Computed values

## K–Co pair (neutral atoms, isolated), lowest state identified, atoms colliding head-on, vs. initial relative kinetic energy
scalar-relativistic MP2 results
remark: not checked against measurements; far from CCSD(T), as second order isn't enough
distance of closest approach (at 3 eV): 1.618 Å
distance of closest approach (at 10 eV): 1.327 Å
distance of closest approach (at 30 eV): 1.136 Å